compound  space group  case  functional  remark  result
MoZrN2  #187  (11-20)-oriented surface, t_film = 5.9 Å  DFT (PBEsol)  -  average DOS within approximately ±0.2 eV of the Fermi level 0.680 states/eV per atom
CSi3  #160  (11-20)-oriented surface, t_film = 10.0 Å  DFT (PBEsol)  -  average DOS within approximately ±0.2 eV of the Fermi level 0.305 states/eV per atom
CrP  -  (001) film, about 9 Å thick  DFT-LDA  doubtful  average DOS within approximately ±0.2 eV of the Fermi level 1.179 states/eV per atom
Ni2CaP2  #139  (100)-oriented surface, t_film = 3.9 Å  DFT (PBEsol)  -  average DOS within approximately ±0.2 eV of the Fermi level 0.309 states/eV per atom
CuCsCl2Br  #63  -  DFT (PBE)  -  average DOS within approximately ±0.2 eV of the Fermi level 1.125 states/eV per atom; maximum local spin moment 0.001 μB
Au2Y3  #127  -  DFT (PBEsol)  -  average DOS within approximately ±0.2 eV of the Fermi level 1.234 states/eV per atom
MoGeSi  #107  -  DFT (PBEsol)  -  average DOS within approximately ±0.2 eV of the Fermi level 0.125 states/eV per atom
AgPd2Ti  #59  -  DFT (PBE)  -  average DOS within approximately ±0.2 eV of the Fermi level 0.618 states/eV per atom
Sn2AuCu2Ag  #107  (100)-oriented surface, t_film = 4.1 Å  DFT (PBEsol)  -  average DOS within approximately ±0.2 eV of the Fermi level 0.431 states/eV per atom
orthorhombic MnP  Pnma  (001) surface, 8.8 Å film  DFT (PBE)  -  average DOS within approximately ±0.2 eV of the Fermi level 0.640 states/eV per atom; spin polarization near the Fermi level -38.17 %; maximum local spin moment 2.337 μB
B19 AuTi  #51  (110)-oriented surface, t_film = 7.3 Å  DFT (PBEsol)  -  average DOS within approximately ±0.2 eV of the Fermi level 1.075 states/eV per atom; spin polarization near the Fermi level 25.82 %; maximum local spin moment 0.694 μB
Co2PAs  #31  -  DFT (PBEsol)  -  average DOS within approximately ±0.2 eV of the Fermi level 0.534 states/eV per atom
hexagonal close-packed lutetium  -  (0001)-oriented surface, t_film = 16.4 Å  PBE+D3(BJ)+SOC  -  average DOS within approximately ±0.2 eV of the Fermi level 2.135 states/eV per atom
InAg  -  (100)-oriented film, film thickness ~7 Å, plane indexed on the ordered lattice, Al replacing the outermost In atoms  DFT (PBEsol)  doubtful  average DOS within approximately ±0.2 eV of the Fermi level 0.333 states/eV per atom
AlBeB  -  (110)-oriented film, roughly 9 Å in thickness, outermost Al sites occupied by Mg  PBEsol+D3  doubtful  average DOS within approximately ±0.2 eV of the Fermi level 0.280 states/eV per atom
TiSTe  #156  atomically thin sheet, 3-layer stack  PBE+D3(BJ)  -  average DOS within approximately ±0.2 eV of the Fermi level 0.439 states/eV per atom